| Compound | Case | Functional | Remark | Result |
|---|---|---|---|---|
| Br/Rh(100) with 7.0 Br atoms nm⁻² adsorbed on the originally clean surface | simulation cell with a 1.15 nm² cross-section parallel to the surface | r2SCAN+rVV10 | its electronic state is in doubt; r2SCAN+rVV10's magnetism here may be an artefact | mean Bader charge (added Br bonded to 4 Rh) -0.31 e; mean Br-Rh bond length (added Br bonded to 4 Rh) 2.620 Å |
| originally bare (010) face of alpha-MoO3 after uptake of 7.0 HCl molecules per square nanometer | simulation cell with a 1.29 nm² cross-section parallel to the surface | r2SCAN+rVV10 | a rebuilt layer, which a real surface needn't reach; the slab may be too thin | mean Bader charge (added H bonded to 1 O) 0.66 e; mean H-O bond length (added H bonded to 1 O) 1.004 Å |
| SrO-terminated tetragonal SrTiO3(001), hydroxylated and reconstructed, with bridging OH (two Sr each) and lattice OH, plus 3.3 adsorbed HCl per nm² | simulation cell with a 1.21 nm² cross-section parallel to the surface | r2SCAN+rVV10 | a rebuilt layer, which a real surface needn't reach | mean Bader charge (added Cl bonded to 1 Sr) -0.79 e; mean Cl-Sr bond length (added Cl bonded to 1 Sr) 2.894 Å |
| initially bare rutile TiO2(110), after replacing 2.6 O per nm² by S | simulation cell with a 1.15 nm² cross-section parallel to the surface | r2SCAN+rVV10 | sensitive to the slab's thickness | mean Bader charge (added S bonded to 3 Ti) -0.91 e; mean S-Ti bond length (added S bonded to 3 Ti) 2.459 Å |
| O/Ir(100) with 13.6 O atoms nm⁻² adsorbed on the originally clean surface | simulation cell with a 1.18 nm² cross-section parallel to the surface | r2SCAN+rVV10 | - | mean Bader charge (added O bonded to 2 Ir) -0.67 e; mean O-Ir bond length (added O bonded to 2 Ir) 1.918 Å |
| fluorinated bixbyite Y2O3(111), with 3.1 bridging F per nm², after adsorbing 2.1 HF per nm² | 1.94 nm² cell | r2SCAN+rVV10 | - | mean Bader charge (added H bonded to 1 O) 0.56 e; mean H-O bond length (added H bonded to 1 O) 0.961 Å |